[HSE] wurtzite AlN, Si–Ti complex (Si_Al–Ti_Al), charge +1, spin 1/2, about C1 symmetry, nucleus: Al with 4 N at 1.88 to 1.90 Å, 3.02 Å from the atom with the most spin (remark: the isotropic part lacks core polarization): principal ²⁷Al hyperfine value (smallest in size) = 13.7 MHz, principal ²⁷Al hyperfine value (middle in size) = 14.4 MHz, principal ²⁷Al hyperfine value (largest in size) = 16.3 MHz